{"compound": "La2RhIrSn4", "space_group": "Amm2", "method": "r²SCAN", "reflectivity for light of wavelength 450 nm [%]": 39, "reflectivity for light of wavelength 550 nm [%]": 45, "reflectivity for light of wavelength 633 nm [%]": 48, "reflectivity for light of wavelength 650 nm [%]": 48}
{"compound": "BaCuCl3", "space_group": "P2_1/c", "method": "r2SCAN+rVV10", "electron mass 3° off the a-axis [m₀]": 0.75, "electron effective mass along b [m₀]": 0.78, "conduction-band effective mass at 3° from the normal to the (001) plane [m₀]": 0.94}
{"compound": "scheelite-type SmVO4", "method": "HSE06", "remark": "4f levels left out", "calculated band gap [eV]": 4.50}
{"compound": "La8Bi5Te", "space_group": "I-4", "method": "r2SCAN+rVV10", "net magnetization [T]": 0.089, "P(EF) [%]": -28}
{"compound": "CoNi2IrAl4", "space_group": "R-3m", "method": "r²SCAN", "reflectivity for light of wavelength 450 nm [%]": 40, "reflectivity for light of wavelength 550 nm [%]": 44, "reflectivity for light of wavelength 633 nm [%]": 52, "reflectivity for light of wavelength 650 nm [%]": 53}
{"compound": "La2C2O", "space_group": "C2/c", "method": "r²SCAN", "interband imaginary permittivity ε″ at 0.5 eV": 31, "interband imaginary permittivity ε″ at 0.75 eV": 20, "interband imaginary permittivity ε″ at 1 eV": 13, "interband imaginary permittivity ε″ at 1.25 eV": 10, "interband imaginary permittivity ε″ at 1.5 eV": 7.0, "interband imaginary permittivity ε″ at 2 eV": 6.1}
{"compound": "Nb4AlC3 MAX phase", "method": "r²SCAN", "worst-axis ρ0λ [×10⁻¹⁶ Ω m²]": 36.7}
{"compound": "ScNi6Ge6", "space_group": "Immm", "method": "r²SCAN", "real part of the relative permittivity at 633 nm": 4.1, "imaginary part of the relative permittivity at 633 nm": 20}
{"compound": "V2CoPd", "space_group": "P4/mmm", "method": "r²SCAN", "interband imaginary permittivity ε″ at 3 eV": 23, "interband imaginary permittivity ε″ at 5 eV": 9.0}
{"compound": "CaGaN", "space_group": "P4/nmm", "method": "r²SCAN", "volume-normalized absorption cross section of a small nanosphere in water (400–700 nm) [μm²/μm³]": 28, "volume-normalized absorption cross section of a small nanosphere in water (700–1350 nm) [μm²/μm³]": 6.6}
{"compound": "HfAg4", "space_group": "I4/m", "method": "r²SCAN", "electric field gradient Vzz at Hf [×10²¹ V/m²]": -11.6, "asymmetry parameter of the electric field gradient at Hf": 0.00, "unsigned quadrupole coupling constant (QCC) of Hf [MHz]": 948, "highest nuclear quadrupole resonance frequency of hafnium [MHz]": 203, "electric field gradient Vzz at Ag [×10²¹ V/m²]": -3.08, "asymmetry parameter of the electric field gradient at Ag": 0.40}
{"compound": "C10H12CuN8S2", "space_group": "P21/c", "method": "r2SCAN+rVV10 shifted to the HSE06 gap", "long-wavelength index of refraction": 1.76, "clamped-ion dielectric permittivity ε(∞)": 3.10, "RI at 589 nm": 1.80, "long-wavelength Δn": 0.306, "birefringence value (Δn) at λ = 589 nm": 0.351, "constringence": 22}
{"compound": "Hf2RhGe2", "space_group": "P4/mbm", "method": "r²SCAN", "formation energy from the elements [eV/atom]": -0.81}
{"compound": "CrPSe4", "space_group": "C2/m", "method": "r2SCAN+rVV10", "Pugh's ratio B/G": 1.58, "longitudinal wave speed cL [km/s]": 3.43, "shear sound velocity [km/s]": 2.01, "Debye velocity [km/s]": 2.23, "Debye temperature (ΘD) [K]": 232, "minimum lattice thermal conductivity [W/(m·K)]": 0.51}
{"compound": "NiS2", "space_group": "P2_1/c", "method": "r2SCAN+rVV10", "reflectivity for light of wavelength 450 nm [%]": 34, "reflectivity for light of wavelength 550 nm [%]": 35, "reflectivity for light of wavelength 633 nm [%]": 36, "reflectivity for light of wavelength 650 nm [%]": 36}
{"compound": "BaMgSn", "space_group": "P4/nmm", "method": "r²SCAN", "average Bader charge of Ba [e]": 1.18, "average Bader charge of Mg [e]": 1.41, "average Bader charge of Sn [e]": -2.58}
{"compound": "Cu2Au4Zn5", "space_group": "P2/m", "method": "r²SCAN", "plasma frequency [eV]": 6.70, "rms Fermi velocity ⟨v_F²⟩^(1/2) [×10⁵ m/s]": 9.81, "ρ0λ product [×10⁻¹⁶ Ω m²]": 11.4, "lowest Drude plasma frequency [eV]": 6.02, "largest principal value of ωp [eV]": 7.23, "product of bulk resistivity and mean free path (ρ0λ) along the optimal axis [×10⁻¹⁶ Ω m²]": 9.11}
{"compound": "NaWO3", "space_group": "Pm-3m", "method": "r2SCAN+U", "average Bader volume of Na [Å^3]": 8.6, "average Bader volume of W [Å^3]": 9.4, "average Bader volume of O [Å^3]": 13.6}
{"compound": "Ba2Te3", "space_group": "I4_1/amd", "method": "r2SCAN+rVV10", "plasma frequency [eV]": 3.05, "rms Fermi velocity ⟨v_F²⟩^(1/2) [×10⁵ m/s]": 4.49, "ρ0λ product [×10⁻¹⁶ Ω m²]": 34.3, "lowest Drude plasma frequency [eV]": 0.67, "largest principal value of ωp [eV]": 3.71, "product of bulk resistivity and mean free path (ρ0λ) along the optimal axis [×10⁻¹⁶ Ω m²]": 24.3}
{"compound": "Ba2TeF2", "space_group": "I4/mmm", "method": "r2SCAN+rVV10", "average Bader charge of Ba [e]": 1.56, "average Bader charge of Te [e]": -1.40, "average Bader charge of F [e]": -0.86}
{"compound": "BaSc3(BO3)4", "space_group": "R32", "method": "r²SCAN", "unsigned quadrupole coupling constant (QCC) of Sc [MHz]": 13.9, "highest nuclear quadrupole resonance frequency of scandium [MHz]": 2.95}
{"compound": "Y6MgNi2", "space_group": "Immm", "method": "r²SCAN", "volume per atom [Å³ per atom]": 25.9}
{"compound": "Na2CrVSe4", "space_group": "P2/m", "method": "r²SCAN", "electron effective mass along [100] [m₀]": 0.34, "electron effective mass along b [m₀]": 0.44, "effective electron mass along c* [m₀]": 35}
{"compound": "RbK2BAs2", "space_group": "C2/c", "method": "r2SCAN+rVV10", "distance between the nearest boron and arsenic atoms [Å]": 1.87, "distance between the nearest potassium and boron atoms [Å]": 3.10, "distance between the nearest rubidium and boron atoms [Å]": 3.34}